[r2SCAN+rVV10] amorphous In20Te80 (remark: a learned potential made the glass; this method failed its lab check; its conductivities tend to be low): Allen-Feldman thermal conductivity (100 K) = 0.122 W/(m K), Allen-Feldman thermal conductivity (150 K) = 0.126 W/(m K), Allen-Feldman thermal conductivity (200 K) = 0.128 W/(m K), Allen-Feldman thermal conductivity (250 K) = 0.129 W/(m K), Allen-Feldman thermal conductivity (400 K) = 0.130 W/(m K), Allen-Feldman thermal conductivity (500 K) = 0.130 W/(m K)
[r2SCAN+rVV10] melt-quenched amorphous C:H (19 at.% H, density 2.206 g/cm³) (remark: a learned potential made the glass; this method failed its lab check; its conductivities tend to be low): Allen-Feldman thermal conductivity (100 K) = 0.421 W/(m K), Allen-Feldman thermal conductivity (150 K) = 0.732 W/(m K), Allen-Feldman thermal conductivity (200 K) = 1.03 W/(m K), Allen-Feldman thermal conductivity (250 K) = 1.30 W/(m K), Allen-Feldman thermal conductivity (400 K) = 1.88 W/(m K), Allen-Feldman thermal conductivity (500 K) = 2.12 W/(m K)
[r2SCAN+rVV10] melt-quenched amorphous Si24.2Ca18.2O39.8N17.9 (remark: a learned potential made the glass; this method failed its lab check; its conductivities tend to be low): Allen-Feldman thermal conductivity (600 K) = 1.04 W/(m K)
[r2SCAN+rVV10] melt-quenched amorphous tin silicon aluminum tungsten oxide (Sn0.74Si0.1Al0.09W0.07O2.025) (remark: a learned potential made the glass; this method failed its lab check; its conductivities tend to be low): Allen-Feldman thermal conductivity (600 K) = 0.779 W/(m K)